TaNbO5 [Pm], neutral O vacancy (next to 2 Nb and 1 Ta), 28-atom cell, from the pure elements / MACE-MPA-0 (machine-learned potential) (remark: doubtful) / formation energy E_f 5.07 eV
cubic Laves phase HfZn2, neutral antisite Hf on the Zn sublattice, 24-site supercell, μ_Zn at the Zn-rich limit / r2SCAN / formation energy E_f 1.58 eV
Z-phase NbCrN, neutral interstitial H atom, 24-atom supercell, referenced to the pure elements / r2SCAN (remark: doubtful: it includes the strain energy of another functional's geometry) / formation energy E_f 0.37 eV
Al4 Ni1 Rh1 Ru2 [Pmm2], neutral antisite Ni on the Al sublattice (next to 6 Al, 2 Rh and 6 Ru), 32-atom supercell, referenced to the pure elements / MACE-MPA-0 (machine-learned potential) / formation energy E_f 2.18 eV
ordered As2S1.5Se1.5, neutral antisite As on the S sublattice (site 2 of 3) in a sheet, 30-atom supercell, referenced to the pure elements / PET-OMAD-S (machine-learned potential) / formation energy E_f 0.67 eV
ordered Si0.5Ge2.5N4 [Pm], neutral N monovacancy (site 3 of 8), 28-atom supercell, referenced to the pure elements / PBEsol / formation energy E_f 2.63 eV
B20 RhGe, neutral Ge monovacancy, 32-site supercell, μ_Rh at the Rh-rich limit / rev-vdW-DF2 (remark: doubtful: it includes the strain energy of another functional's geometry) / formation energy E_f 0.85 eV
ordered MoSe1.5Te0.5 [P3m1], neutral antisite Se on the Te sublattice, (0001) biaxial strain ε = -1.5%, 24-atom cell, relative to the pure elements / r²SCAN+D3(BJ)+SOC (remark: doubtful: it includes the strain energy of another functional's geometry) / formation energy E_f -1.02 eV
Al1 Hf1 Zr1 [Ima2], neutral antisite Hf on the Zr sublattice, 24-atom supercell, referenced to the pure elements / PET-OMat-S (machine-learned potential) / formation energy E_f 0.07 eV
P1 W1 [P-6m2], neutral antisite P on the W sublattice, 36-site supercell, μ_P at the P-rich limit / PBEsol / formation energy E_f 2.21 eV
O2 Sn1 [I4/m], neutral interstitial Li atom, 36-site supercell, μ_O at the O-rich limit / PBE (remark: doubtful: it includes the strain energy of another functional's geometry) / formation energy E_f -2.48 eV
ordered Sn0.4Si0.6C [R3m], neutral C monovacancy (site 4 of 5), 30-atom supercell, referenced to the pure elements / PET-OMat-S (machine-learned potential) / formation energy E_f 3.24 eV
O8 Rb3 Ta1 [I-42m], neutral Rb monovacancy (12-fold site), 24-atom supercell, referenced to the pure elements / MACE-MPA-0 (machine-learned potential) / formation energy E_f 3.41 eV
In4 S2 Se1 Te1 [P3m1], neutral antisite In on the Se sublattice, 32-atom supercell, referenced to the pure elements / PBE+D3(BJ) / formation energy E_f 2.60 eV
γ-Ge3N4 [Fd-3m], neutral Ge monovacancy (4-fold site), 28-site supercell, μ_Ge at the Ge-rich limit / PBEsol+D3 (remark: doubtful: it includes the strain energy of another functional's geometry) / formation energy E_f 8.27 eV
CuPt-ordered Ga0.5In0.5As, neutral Ga monovacancy, 28-atom supercell, referenced to the pure elements / PBEsol (remark: doubtful) / formation energy E_f 2.34 eV
Al1 C2 Nb2 Ti1 [P3m1], neutral Nb monovacancy (site 1 of 4), 48-atom supercell, referenced to the pure elements / vdW-DF-cx (remark: doubtful: it includes the strain energy of another functional's geometry) / formation energy E_f 4.11 eV
Cs2 O3 Pb1 [Cmcm], neutral O monovacancy (3-fold site), 36-atom supercell, referenced to the pure elements / PBE+D3(BJ) (remark: doubtful: it includes the strain energy of another functional's geometry) / formation energy E_f 1.25 eV
Ba1 O6 Sr1 Ti2 [Pm], neutral O monovacancy (site 1 of 4), 30-atom supercell, referenced to the pure elements / PBEsol / formation energy E_f 5.34 eV
Au1 Sn1 [Cmcm], neutral Au monovacancy, Sn-rich chemical potentials, 32 atoms per supercell, biaxial ε∥ = -1.5% in (11-20) / PET-OMat-S (machine-learned potential) / formation energy E_f 0.18 eV
Hf4Al2CN [P-3m1], neutral Hf vacancy (next to 3 N), 32-atom cell, from the pure elements / PBEsol / formation energy E_f 3.57 eV
Al1 As1 In1 P1 [Cc], neutral antisite As on the P sublattice, 32-atom supercell, referenced to the pure elements / AM05 (remark: doubtful: it includes the strain energy of another functional's geometry) / formation energy E_f 0.17 eV
Al2 As3 B1 [P3m1], neutral Al monovacancy (site 2 of 2), 24-atom supercell, referenced to the pure elements / PBEsol (remark: doubtful) / formation energy E_f 2.67 eV
Pb1 S1 Sn1 Te1 [R3m], neutral antisite Te on the Sn sublattice, 28-atom supercell, referenced to the pure elements / PET-OMAD-S (machine-learned potential) / formation energy E_f 1.55 eV
alpha-Ga2O3, neutral Ga monovacancy, 40-site supercell, μ_Ga at the Ga-rich limit / LDA / formation energy E_f 9.88 eV
C14 HfAl2, neutral Hf monovacancy, 36-site supercell, μ_Al at the Al-rich limit / AM05 (remark: doubtful: it includes the strain energy of another functional's geometry) / formation energy E_f 1.86 eV
TaNbN2 [Amm2], neutral N vacancy, under +3% of biaxial strain in the (11-20) plane, 32-atom cell, from the pure elements / r2SCAN / formation energy E_f 3.23 eV
Al2 Ni1 [I4/mmm], neutral interstitial C atom, 27-site supercell, μ_Ni at the Ni-rich limit / PBE (remark: doubtful: it includes the strain energy of another functional's geometry) / formation energy E_f 3.60 eV
Ag3 Zn1 [P63/mmc], neutral antisite Ag on the Zn sublattice, 24-site supercell, μ_Ag at the Ag-rich limit / MACE-MPA-0 (machine-learned potential) / formation energy E_f 0.04 eV
Al2 In1 N5 Sc2 [Cm], neutral antisite In on the Al sublattice (6-fold site), 30-atom supercell, referenced to the pure elements / PBE / formation energy E_f 3.24 eV
Al2 Mg1 [P-3m1], neutral Al monovacancy, 27-site supercell, μ_Al at the Al-rich limit / MACE-MPA-0 (machine-learned potential) / formation energy E_f 0.73 eV
alpha-GeTe [R3m], neutral O interstitial, 32-atom cell, Ge-rich / MACE-MPA-0 (machine-learned potential) / formation energy E_f -0.85 eV